First-principles data

Cu (space group Fm-3m), cleavage through a sheet of S on Cu sites in the (100) plane, 3.92 S per nm² or 1 per 4 primitive cells of the plane, neutral cell, cut between atomic planes 1.79 Å apart; r²SCAN; unrelaxed E_sep (opening δ = 0.25 Å) 0.207 J m-2; unrelaxed E_sep (opening δ = 0.45 Å) 0.520 J m-2; unrelaxed E_sep (opening δ = 0.55 Å) 0.692 J m-2; unrelaxed E_sep (opening δ = 0.65 Å) 0.864 J m-2; unrelaxed E_sep (opening δ = 0.9 Å) 1.269 J m-2; unrelaxed E_sep (opening δ = 1.4 Å) 1.876 J m-2